WMoSi4 (C2/m), (100) surface, 11.7 Å film by PBEsol -> surface energy γ 2.73 J/m^2
monoclinic CoSb₂(001) surface, 5.8 Å thick film by r²SCAN (remark: doubtful: it includes the strain energy of another functional's geometry) -> surface energy γ 0.84 J/m^2
chalcopyrite MgGeAs₂(110) surface, 8.4 Å thick film by LDA -> surface energy γ 0.76 J/m^2
ordered In₀.₄Al₀.₆As(11-20) surface (#160), 4.1 Å thick film by LDA (remark: doubtful: it includes the strain energy of another functional's geometry) -> surface energy γ 0.64 J/m^2
Nb3Te4 (P63/m), (0001) surface, 7.2 Å film by SevenNet-l3i5 (machine-learned potential) -> surface energy γ 0.58 J/m^2
In1 N4 Sc2 Y1(100) surface (#119), 6.9 Å thick film by RPBE (remark: doubtful: it includes the strain energy of another functional's geometry) -> surface energy γ 0.80 J/m^2
face-centered cubic Pd(001) surface, 9.8 Å thick film by PBE -> surface energy γ 1.55 J/m^2; vs experiment: Pd (fcc, Fm-3m): mean surface energy 2.1 J/m²
NiAs-type NiBi(11-20) surface, 8.2 Å thick film by MACE-MPA-0 (machine-learned potential) -> surface energy γ 0.80 J/m^2
LaIrSi3 (I4mm), (100) surface, 8.5 Å film by rVV10 (remark: doubtful: it includes the strain energy of another functional's geometry) -> surface energy γ 1.30 J/m^2
La1 O8 Si2 Ta1(100) surface (#119), 3.5 Å thick film by MACE-MPA-0 (machine-learned potential) -> surface energy γ 0.78 J/m^2
In2 Ni1(101) surface (#140), 10.5 Å thick film by PBE -> surface energy γ 0.67 J/m^2
Li3Sb (Fm-3m), (110) surface, 13.9 Å film by PBE -> surface energy γ 0.53 J/m^2
PtSb2 (P-3m1), (10-10) surface, 3.5 Å film by r²SCAN (remark: doubtful: it includes the strain energy of another functional's geometry) -> surface energy γ 0.65 J/m^2
Ti₂AlC MAX phase(10-10) surface, 5.3 Å thick film by PBEsol (remark: doubtful: it includes the strain energy of another functional's geometry) -> surface energy γ 2.79 J/m^2
Se1 Te1(100) surface (#5), 22.3 Å thick film by PBEsol -> surface energy γ 0.51 J/m^2
Al1 H3(11-20) surface (#167), 9.0 Å thick film by PBE -> surface energy γ 0.56 J/m^2
As1 Nb1 P1 Ta1(100) surface (#44), 5.0 Å thick film by SevenNet-0 (machine-learned potential) -> surface energy γ 1.94 J/m^2
rocksalt AlN(001) surface, 4.0 Å thick film by PET-OMat-S (machine-learned potential) -> surface energy γ 1.27 J/m^2
Cu1 In1 S1 Se1(010) surface (#9), 8.0 Å thick film by PBE (remark: doubtful: it includes the strain energy of another functional's geometry) -> surface energy γ 0.40 J/m^2
fcc Ag(111) surface, 9.6 Å thick film by PBE -> surface energy γ 0.75 J/m^2; vs experiment: Ag (Fm-3m): mean surface energy 1.14 J/m² (crystal-vapor)
Co1 Ni1(001) surface (#227), 6.9 Å thick film by PBEsol -> surface energy γ 2.81 J/m^2
Ga2 In1 P3(100) surface (#44), 7.9 Å thick film by PET-OMAD-S (machine-learned potential) -> surface energy γ 0.78 J/m^2
Hf1 O8 Ti2 Zr1(100) surface (#119), 10.2 Å thick film by PET-OMat-S (machine-learned potential) -> surface energy γ 0.66 J/m^2
Ga2AlP3 (Imm2), (100) surface, 5.8 Å film by PBE (remark: doubtful: it includes the strain energy of another functional's geometry) -> surface energy γ 0.87 J/m^2
Fe3 Mo1(0001) surface (#194), 8.1 Å thick film by CHGNet 0.3.0 (machine-learned potential) -> surface energy γ 1.46 J/m^2
ordered NbAs₀.₅P₀.₅(010) surface (#44), 6.8 Å thick film by PET-OMat-S (machine-learned potential) -> surface energy γ 2.30 J/m^2
Al1 As3 Ga1 In1(11-20) surface (#156), 6.2 Å thick film by PBE -> surface energy γ 0.57 J/m^2
FeB-type MnB(001) surface, 4.1 Å thick film by r²SCAN (remark: doubtful: it includes the strain energy of another functional's geometry) -> surface energy γ 3.40 J/m^2
CuBiOTe (P4/nmm), (100) surface, 8.0 Å film by PBEsol -> surface energy γ 0.41 J/m^2
C1 Ge1 Si2(11-20) surface (#156), 6.9 Å thick film by PBE -> surface energy γ 0.28 J/m^2
Al2 Mg1(10-11) surface (#164), 5.1 Å thick film by BLYP (remark: doubtful: it includes the strain energy of another functional's geometry) -> surface energy γ 0.37 J/m^2
rocksalt HfC(110) surface, 9.7 Å thick film by PBE (remark: doubtful: it includes the strain energy of another functional's geometry) -> surface energy γ 3.78 J/m^2; vs experiment: HfC (phase not stated): mean surface energy 2.13 J/m² (1723 K, multiphase equilibrium)